Computed values

1. In2GaPAs2 (P3m1), (11-20) surface, 8.4 Å film: DFT-r2SCAN ionisation energy 5.3 eV
2. PbBiFeZrO6 (Imm2): mBJ magnetic moment 0.5 μB per atom
3. Ga2NAs (Cm): DFT-PBE cell length a 13.51 Å, b-axis lattice constant 3.631 Å, unit cell dimension c 12.55 Å, angle between the a and c axes of the conventional cell 117.7 deg
4. AlGa5Se3S3, ultrathin sheet: DFT-PBE (remark: doubtful) ionisation energy 6.2 eV
5. ordered Sn0.5Ge0.5S2 (P2/m): DFT (LDA) reciprocal of the direction-averaged inverse hole effective mass 0.794 m_0
6. SnSSe (Cm), ultrathin sheet, 1 monolayer: r2SCAN+D3(BJ) reciprocal of the direction-averaged inverse hole effective mass 0.403 m_0
7. zinc-blende FeN (F-43m), Co substituting for Fe, 1 in 16: DFT-PBEsol (remark: doubtful) substitution energy E_sub 0.3 eV
8. Mo2SeTe3 (P3m1), As substituting for Se, 1 in 4: r2SCAN+D3(BJ)-ATM substitution energy E_sub 1.2 eV